Simulation summary

1. triclinic Hg3As2Br2 (P-1): r2SCAN with spin–orbit coupling valence spin splitting 0.00 meV, valence spin splitting coefficient α 0.00 eV Å, conduction spin splitting 0.00 meV, conduction spin splitting coefficient α 0.00 eV Å
2. orthorhombic Na4Ra3P4 (Immm): r2SCAN with spin–orbit coupling valence spin splitting 0.00 meV, valence spin splitting coefficient α 0.00 eV Å, conduction spin splitting 0.00 meV, conduction spin splitting coefficient α 0.00 eV Å
3. hexagonal BaAgAs (P6_3/mmc): r2SCAN with spin–orbit coupling valence spin splitting 0.00 meV, valence spin splitting coefficient α 0.00 eV Å, conduction spin splitting 0.00 meV, conduction spin splitting coefficient α 0.00 eV Å
4. triclinic AgBSe2 (P-1): r2SCAN with spin–orbit coupling valence spin splitting 0.00 meV, valence spin splitting coefficient α 0.00 eV Å, conduction spin splitting 0.00 meV, conduction spin splitting coefficient α 0.00 eV Å
5. C16H16N6O8 (C2): r2SCAN with spin–orbit coupling valence spin splitting 0.00 meV, conduction spin splitting 0.00 meV
6. orthorhombic Ba2Sc2O5 (Ima2): r2SCAN with spin–orbit coupling valence spin splitting 0.00 meV, conduction spin splitting 0.00 meV
7. orthorhombic KSeF5 (Pnma): r2SCAN with spin–orbit coupling valence spin splitting 0.00 meV, valence spin splitting coefficient α 0.00 eV Å, conduction spin splitting 0.00 meV, conduction spin splitting coefficient α 0.00 eV Å
8. hexagonal KCaBiF6 (P-6): r2SCAN with spin–orbit coupling valence spin splitting 0.00 meV, conduction spin splitting 180 meV
9. triclinic InTaF6 (P1): r2SCAN with spin–orbit coupling valence spin splitting 0.00 meV, conduction split off energy 0.44 eV, conduction spin splitting 2 meV
10. monoclinic C15H13BrO3S (P2_1): r2SCAN with spin–orbit coupling valence spin splitting 0.00 meV, conduction spin splitting 0.00 meV
11. orthorhombic RbTlF2 (Pmc2_1): r2SCAN with spin–orbit coupling valence spin splitting 6 meV, valence spin splitting coefficient α 0.25 eV Å, conduction spin splitting 13 meV, conduction spin splitting coefficient α 0.45 eV Å
12. triclinic C13H14F2N6O2 (P-1): r2SCAN with spin–orbit coupling valence spin splitting 0.00 meV, valence spin splitting coefficient α 0.00 eV Å, conduction spin splitting 0.00 meV, conduction spin splitting coefficient α 0.00 eV Å
13. tetragonal Ce(IO3)4 (P4_2/n): r2SCAN with spin–orbit coupling valence spin splitting 0.00 meV, valence spin splitting coefficient α 0.00 eV Å, conduction spin splitting 0.00 meV, conduction spin splitting coefficient α 0.00 eV Å
14. monoclinic C13H9ClN2O2 (P2_1): r2SCAN with spin–orbit coupling valence spin splitting 0.00 meV, conduction spin splitting 0.00 meV
15. monoclinic PdSb2S4 (P2_1/c): r2SCAN with spin–orbit coupling valence spin splitting 0.00 meV, valence spin splitting coefficient α 0.00 eV Å, conduction spin splitting 0.00 meV, conduction spin splitting coefficient α 0.00 eV Å
16. monoclinic C12H13IN2O4 (P2_1): r2SCAN with spin–orbit coupling valence spin splitting 0.00 meV, conduction spin splitting 0.00 meV